DFT results

[rVV10] C20H8S2 [P21/c] (remark: doubtful): CBM effective mass = 9.18 m0
[r²SCAN] Ti2SnSrO6 [R3]: ΔE_f = -2.95 eV per atom
[r²SCAN] In2AgCu2Pd3 [R3m]: electronic density of states near the Fermi level (within about 0.2 eV) = 0.344 states/eV per atom
[RPA@PBEsol] MnFe [Pm-3m] (remark: doubtful: it includes the strain energy of another functional's geometry): ΔE_f = 0.10 eV per atom